Calculated properties

r2SCAN gives orthorhombic Zr3IrN [Cmcm] a W_adh with Mg(0001) (DFT, r²SCAN) of 2.14 J/m2 and an adhesion-to-cohesion ratio for contact with magnesium (0001) at the r²SCAN level of 1.751.

r2SCAN gives beta-SiB3 a W_adh with Mg(0001) (DFT, r²SCAN) of 1.21 J/m2, an interfacial energy with Mg(0001) (r2SCAN) of 1.46 J/m2 and an adhesion-to-cohesion ratio for contact with magnesium (0001) at the r²SCAN level of 0.99.